Computed values

| Crystal | Symmetry | System | Functional | ΔHf [eV per atom] | measured |
|---|---|---|---|---|---|
| Rb2LiBi | P63/mmc | - | HSE06+D3 | -0.47 | - |
| MgErNaCl6 | C2 | - | r²SCAN+rVV10 | -2.40 | - |
| CdGe2I6 | P-31m | - | r²SCAN+D4 | -0.44 | - |
| ordered Ta0.8Nb0.2C | R-3m | - | r²SCAN | -0.68 | - |
| Re2SiB | Cmcm | - | r²SCAN | -0.18 | - |
| Pd2RbAs2 | I4/mmm | - | r²SCAN | -0.48 | - |
| SnMgNdSb | P4/nmm | - | r²SCAN | -0.74 | - |
| CaKP | Pnma | - | r²SCAN+rVV10 | -0.97 | - |
| NiMn3CrSb4 | Pm | - | r²SCAN | -0.18 | - |
| AcPaO4 | R-3m | - | r²SCAN+rVV10 | -3.92 | - |
| VNi2Pt7 | Pm | - | r²SCAN | -0.22 | - |
| BaNaSb | P63/mmc | - | r²SCAN+rVV10 | -1.03 | - |
| KVO5Te | Pna21 | - | r²SCAN | -1.99 | - |
| La4Ba3O9 | P-3m1 | - | r²SCAN | -3.35 | - |
| Hf5Cd2Sn3B6 | P3m1 | - | r²SCAN | -0.67 | - |
| MgPtF6 | R-3 | - | r²SCAN | -2.42 | - |
| Ca4P6N12Se | I-43m | - | r²SCAN | -1.15 | - |
| Zr3Nb2Si3B | P63/mcm | - | r²SCAN | -0.89 | - |
| SrZnF4 | I41/a | - | r²SCAN | -3.40 | - |
| Li2CsF3 | Cmc21 | - | r²SCAN | -3.04 | - |
| Cu2PbSiS4 | P3121 | - | r²SCAN+rVV10 | -0.59 | - |
| AgSe | C2/m | - | r²SCAN+rVV10 | -0.07 | - |
| IrCoNa2S4 | P2/m | - | r²SCAN+rVV10 | -0.84 | - |
| CaSeO4·2H2O | C2/c | - | r²SCAN+rVV10 | -1.47 | formation enthalpy -407.9 kcal/mol for CaSeO4(H2O)2 (298 K) |
| AlZrPd2 | P63/mmc | - | r²SCAN | -0.85 | - |
| ordered Mg0.5Zn0.5O | I41/amd | - | r²SCAN | -2.27 | - |
| PtLaSi2 | Cmcm | - | r²SCAN | -1.10 | - |
| matlockite (lead chlorofluoride) | - | - | r²SCAN | -2.04 | formation enthalpy -534.7 kJ/mol, or -1.847 eV/atom (298 K) |
| Ac4Ra3O9 | R3 | - | r²SCAN | -3.15 | - |
| PtIrCsGe3 | P3m1 | spin polarization neglected | r²SCAN+rVV10 | -0.24 | - |
| Nb4TaTe3S | Cm | - | r²SCAN+rVV10 | -0.54 | - |
| LaTlTeSe | P3m1 | - | r²SCAN | -1.47 | - |